Simulation summary

formula; case; method; remark; result
M-phase (P21/c) ZrO2 (-111) film with 6 layers of metal ions and vacuum on both sides; lutetium doping in the innermost layers, 2 Lu in place of Zr plus 1 O vacancy per 44 Å², bare surfaces; r²SCAN+rVV10; "not checked against measurements; the k-mesh can miss a band edge; 4f levels left out"; "ionisation energy I measured to the upper of the slab's two vacuum levels 6.85 eV; ionization energy of the surface with the lower vacuum level 6.80 eV; electron affinity of the surface with the higher vacuum level 3.07 eV; electron affinity relative to the lower of the film's two vacuum levels 3.02 eV; calculated bandgap (counting any surface states) 3.78 eV"
M-phase (P21/c) ZrO2 (001) film with 6 layers of metal ions and vacuum on both sides; 2×1, bare, 1 Zn for Zr and 1 O vacancy per cell (54 Å²), dopants in the cation layer just beneath the outermost one; r²SCAN+rVV10; "not checked against measurements; the k-mesh can miss a band edge"; "vacuum level on the side nearer the dopants minus the valence band edge energy 8.01 eV; ionization potential on the side away from the dopants 8.11 eV; EEA at the dopant-side face 3.69 eV; χ (surface far from the dopants) 3.80 eV; calculated bandgap (counting any surface states) 4.31 eV"
slab model of the orthorhombic Pca21 ZrO2 (111) surface (free-standing, 6 cation layers); polar axis c, with 1 × (OH⁻ added on the positive face and H⁺ added on the negative face), doped with 1 Ti for Zr per 46 Å² cell, dopants in the outermost cation layer at the polarization's positive face; one-shot HSE06 on r²SCAN+rVV10 orbitals and geometries; "not checked against measurements; sensitive to the arrangement of H; the k-mesh can miss a band edge"; "ionization energy at the positive polar face 7.42 eV; ionization energy of the negative polar surface 6.88 eV; P+ surface electron affinity 2.27 eV; electron affinity (EA) on the face with negative polarisation charge 1.72 eV; calculated bandgap (counting any surface states) 5.15 eV"
unsupported 6-cation-layer Hf0.5Zr0.5O2 (100) slab cleaved from the antipolar Pbca phase; Miller indices referred to a 10.0 × 5.2 × 5.1 Å cell, alternating Hf and Zr planes, 1 HCl adsorbed per 27 Å² cell on each surface; one-shot HSE06 on r²SCAN+rVV10 orbitals and geometries; "this method missed its lab check; sensitive to the arrangement of H; the k-mesh can miss a band edge"; ionization energy (IE) from the bulk VBM to the mean vacuum level of the two faces 9.13 eV
freestanding (0001)-oriented film of wurtzite GaN (P63mc, 7 cation layers thick); 2×2 periodicity with 3 × (OH⁻ on the positive-polarization face + H⁺ on the negative-polarization face), Y_Ga doping of 1 per 35 Å² cell in the outermost cation layer at the positive-polarization face; r²SCAN+rVV10; "not checked against measurements; sensitive to the arrangement of H; the k-mesh can miss a band edge"; "ionization energy at the positive polar face 5.15 eV; ionization energy of the negative polar surface 4.20 eV; P+ surface electron affinity 2.81 eV; electron affinity (EA) on the face with negative polarisation charge 1.87 eV; calculated bandgap (counting any surface states) 2.33 eV"
freestanding (0001)-oriented film of wurtzite GaN (P63mc, 6 cation layers thick); 2×2 slab, positive and negative faces covered with OH⁻ and H⁺, respectively, at 3 per 35 Å² each; r²SCAN+rVV10; "not checked against measurements; sensitive to the arrangement of H; the k-mesh can miss a band edge"; "ionization energy at the positive polar face 5.12 eV; P+ surface electron affinity 2.89 eV"
a free-standing (110) film of 6 cation layers cut from rutile (P42/mnm) TiO2; 2×1 cell, bare, doped with 2 Sm for Ti and 1 O vacancy per 38 Å² cell, dopants in the middle layers; one-shot HSE06 on r²SCAN+rVV10 orbitals and geometries; "not checked against measurements; the k-mesh can miss a band edge; 4f levels left out"; "ionisation energy I measured to the upper of the slab's two vacuum levels 8.57 eV; ionization energy of the surface with the lower vacuum level 8.12 eV"
slab model of the orthorhombic Pca21 HfO2 (010) surface (free-standing, 6 cation layers); polar axis c, 2×1 cell, bare, doped with 1 Al for Hf and 1 interstitial H per 53 Å² cell, dopants in the second cation layer at the face with the higher vacuum level before doping; one-shot HSE06 on r²SCAN+rVV10 orbitals and geometries; "not checked against measurements; the k-mesh can miss a band edge"; "IP at the higher-vacuum-level face (pre-doping) 8.54 eV; vacuum level minus VBM at the face whose vacuum level was lower before doping 8.86 eV; electron affinity at the face with the higher vacuum level before doping 3.23 eV; χ, face with the lower vacuum level pre-doping 3.55 eV; calculated bandgap (counting any surface states) 5.31 eV"
a free-standing (010) film of 6 cation layers cut from polar orthorhombic (Pca21) ZrO2; polar axis c, 2×1 cell, bare, doped with 2 La for Zr and 1 O vacancy per 54 Å² cell, dopants in the second cation layer; r²SCAN+rVV10; "not checked against measurements; the k-mesh can miss a band edge"; "vacuum level on the side nearer the dopants minus the valence band edge energy 7.34 eV; ionization potential on the side away from the dopants 8.00 eV; EEA at the dopant-side face 3.31 eV; χ (surface far from the dopants) 3.97 eV; calculated bandgap (counting any surface states) 4.03 eV"
Pbcn ZrO2 (101) slab in vacuum (5 cation layers); indexed with a = 5.0 Å, b = 5.6 Å, c = 5.2 Å, no adsorbates; r²SCAN+rVV10; "not checked against measurements; the Pbcn crystal isn't quite a minimum; it may have no barrier to the lower form; only metastable; the k-mesh can miss a band edge"; "ionisation energy I measured to the upper of the slab's two vacuum levels 6.19 eV; electron affinity of the surface with the higher vacuum level 2.54 eV"
freestanding (101)-oriented tetragonal ZrO2 (P42/nmc) thin film with a thickness of 6 cation layers; indexed to lattice parameters 3.6, 3.6 and 5.2 Å, clean slab, each 45 Å² surface cell containing 1 O vacancy and 2 Dy on outermost-layer Zr sites; one-shot HSE06 on r²SCAN+rVV10 orbitals and geometries; "not checked against measurements; the k-mesh can miss a band edge; 4f levels left out"; "vacuum level on the side nearer the dopants minus the valence band edge energy 7.34 eV; ionization potential on the side away from the dopants 7.80 eV; EEA at the dopant-side face 1.94 eV; χ (surface far from the dopants) 2.40 eV; calculated bandgap (counting any surface states) 5.40 eV"
freestanding anatase (I41/amd) TiO2 (101) slab with 6 cation layers; 2×1, bare, 1 Ca for Ti and 1 O vacancy per cell (39 Å²), dopants in the cation layer just beneath the outermost one; r²SCAN+rVV10; "not checked against measurements; the k-mesh can miss a band edge"; "vacuum level on the side nearer the dopants minus the valence band edge energy 7.66 eV; ionization potential on the side away from the dopants 7.71 eV; EEA at the dopant-side face 4.97 eV; χ (surface far from the dopants) 5.03 eV; calculated bandgap (counting any surface states) 2.68 eV"
(100)-cut slab of alpha-PbO2-type TiO2 (Pbcn) with 6 cationic layers and vacuum on both sides; 3 adsorbed H2O per face per 27 Å² surface unit cell, indices based on a 4.5 × 5.5 × 4.9 Å unit cell; r²SCAN+rVV10; "the same calculation in HSE06 missed its lab check; some molecules are loosely bound and turn easily; sensitive to the arrangement of H; the k-mesh can miss a band edge"; ionization energy (IE) from the bulk VBM to the mean vacuum level of the two faces 7.33 eV
slab model of the orthorhombic Pca21 Hf0.5Zr0.5O2 (010) surface (free-standing, 6 cation layers); polar axis c, Hf and Zr in alternate planes, 2×1 cell, bare, doped with 2 Gd for Hf and 1 O vacancy per 53 Å² cell, dopants in the second cation layer; r²SCAN+rVV10; "not checked against measurements; includes a move of the O vacancy to the surface; the k-mesh can miss a band edge; 4f levels left out"; "vacuum level on the side nearer the dopants minus the valence band edge energy 7.28 eV; ionization potential on the side away from the dopants 8.08 eV; EEA at the dopant-side face 3.15 eV; χ (surface far from the dopants) 3.95 eV; calculated bandgap (counting any surface states) 4.14 eV"
a free-standing (110) film of 10 cation layers cut from rock salt (Fm-3m) AlN; 2×2 cell, with 5 H2O taken up on each face per 46 Å² cell; r²SCAN+rVV10; "the same calculation in HSE06 missed its lab check; some molecules are loosely bound and turn easily; sensitive to the arrangement of H; the k-mesh can miss a band edge"; ionization energy (IE) from the bulk VBM to the mean vacuum level of the two faces 2.94 eV
freestanding (101)-oriented tetragonal Hf0.5Zr0.5O2 (P42/nmc) thin film with a thickness of 6 cation layers; orientation indexed in a 3.6 × 3.6 × 5.2 Å cell, Hf/Zr plane-by-plane ordering, bare, Sc_Hf (2) with V_O (1) per 45 Å² cell, dopants in the middle of the film; r²SCAN+rVV10; "not checked against measurements; the doped film is only metastable; the k-mesh can miss a band edge"; "ionisation energy I measured to the upper of the slab's two vacuum levels 7.15 eV; ionization energy of the surface with the lower vacuum level 6.78 eV; electron affinity of the surface with the higher vacuum level 2.90 eV; electron affinity relative to the lower of the film's two vacuum levels 2.54 eV; calculated bandgap (counting any surface states) 4.24 eV"
free-standing rutile (P42/mnm) GeO2(001) slab with 10 cation layers; 2×2 supercell, 4 HF adsorbed on each surface per 78 Å² cell; one-shot HSE06 on r²SCAN+rVV10 orbitals and geometries; "not checked against measurements; sensitive to the arrangement of H; the k-mesh can miss a band edge"; "ionization energy averaged over both surfaces 8.69 eV; depth of the conduction band minimum below the vacuum level, averaged over both faces 4.69 eV; calculated bandgap (counting any surface states) 3.99 eV"
M-phase (P21/c) ZrO2 (111) film with 6 layers of metal ions and vacuum on both sides; aluminum doping in the outermost cation plane, 2 Al in place of Zr plus 1 O vacancy per 49 Å², bare surfaces; r²SCAN+rVV10; "not checked against measurements; the k-mesh can miss a band edge"; "vacuum level on the side nearer the dopants minus the valence band edge energy 7.30 eV; ionization potential on the side away from the dopants 7.03 eV; EEA at the dopant-side face 3.20 eV; χ (surface far from the dopants) 2.92 eV; calculated bandgap (counting any surface states) 4.10 eV"
free-standing rutile (P42/mnm) TiO2(110) slab with 6 cation layers; 2x1 cell, bare film, Si-doped at 1 Ti sites, cell area 38 Å², dopants in the 2nd cation layer; one-shot HSE06 on r²SCAN+rVV10 orbitals and geometries; "not checked against measurements; the k-mesh can miss a band edge"; "vacuum level on the side nearer the dopants minus the valence band edge energy 8.31 eV; ionization potential on the side away from the dopants 8.21 eV"
free-standing (0001) film of 4 cation layers cut from hexagonal (P-3m1) La2O3; 2×2 slab supercell, top and bottom each binding 1 NH3 per 53 Å² cell, (hkl) in the 3.9 × 3.9 × 6.1 Å setting; one-shot HSE06 on r²SCAN+rVV10 orbitals and geometries; "not checked against measurements; sensitive to the arrangement of H; the k-mesh can miss a band edge"; "ionization energy averaged over both surfaces 5.36 eV; depth of the conduction band minimum below the vacuum level, averaged over both faces 0.72 eV; calculated bandgap (counting any surface states) 4.64 eV"
slab model of the orthorhombic Pca21 Hf0.5Zr0.5O2 (001) surface (free-standing, 6 cation layers); P ∥ c, Hf/Zr layer-ordered, 1×2 supercell, passivated by 2 OH⁻ on the +P face and 2 H⁺ on the −P face, 1 Be_Hf + 1 V_O per 53 Å², dopants in the top cation layer of the +P face; one-shot HSE06 on r²SCAN+rVV10 orbitals and geometries; "not checked against measurements; includes a lasting rearrangement of the host; sensitive to the arrangement of H; the k-mesh can miss a band edge"; "ionization energy at the positive polar face 7.59 eV; ionization energy of the negative polar surface 6.45 eV; P+ surface electron affinity 2.45 eV; electron affinity (EA) on the face with negative polarisation charge 1.32 eV; calculated bandgap (counting any surface states) 5.13 eV"
a free-standing (001) film of 6 cation layers cut from polar orthorhombic (Pca21) Hf0.5Zr0.5O2; polar axis c, Hf and Zr in alternate planes, 1×2 cell, with 2 × (OH⁻ added on the positive face and H⁺ added on the negative face), doped with 1 Ba for Hf and 1 O vacancy per 53 Å² cell, dopants in the outermost cation layer at the polarization's positive face; r²SCAN+rVV10; "not checked against measurements; includes a lasting rearrangement of the host; sensitive to the arrangement of H; the k-mesh can miss a band edge"; "ionization energy at the positive polar face 6.76 eV; ionization energy of the negative polar surface 5.56 eV; P+ surface electron affinity 2.88 eV; electron affinity (EA) on the face with negative polarisation charge 1.68 eV; calculated bandgap (counting any surface states) 3.88 eV"
freestanding (101)-oriented tetragonal ZrO2 (P42/nmc) thin film with a thickness of 6 cation layers; a × b × c = 3.6 × 3.6 × 5.2 Å for indexing, unterminated, 1 Sn_Zr in a 45 Å² surface cell, dopants in the central cation layers; r²SCAN+rVV10; "not checked against measurements; the k-mesh can miss a band edge"; "ionization energy averaged over both surfaces 7.14 eV; depth of the conduction band minimum below the vacuum level, averaged over both faces 2.86 eV; calculated bandgap (counting any surface states) 4.28 eV"
M-phase (P21/c) Hf0.5Zr0.5O2 (001) film with 6 layers of metal ions and vacuum on both sides; Hf and Zr in alternate planes, 2×1 cell, bare, doped with 1 Ge for Hf per 53 Å² cell, dopants in the middle layers; r²SCAN+rVV10; "not checked against measurements; the k-mesh can miss a band edge"; "IP at the higher-vacuum-level face (pre-doping) 8.00 eV; vacuum level minus VBM at the face whose vacuum level was lower before doping 7.34 eV; electron affinity at the face with the higher vacuum level before doping 4.02 eV; χ, face with the lower vacuum level pre-doping 3.35 eV; calculated bandgap (counting any surface states) 3.99 eV"